Simulation summary

Q: What does r²SCAN+rVV10 give for a surface Cu atom (bonded to 9 Cu, and to F of the adsorbate; 0.1 Å above the adsorbate-free surface's top heavy atom; one of 7 alike) beside the adsorbed product of the step MoF6 → MoF5* + F* on bare Cu(111) (coverage 1.14 per nm²) (remark: may be in another magnetic state; the product may have lower forms)?
A: The shortest Cu-Cu bond distance is 2.50 Å, the upper end of the Cu–Cu bond-length range is 2.59 Å and the copper–fluorine bond distance to the adsorbate is 2.09 Å.